Within Vashishta (force field), 6H-SiC in P63mc (started as P63mc (form 2)) is found to have an E − E(P3m1) of 1.35 meV per atom.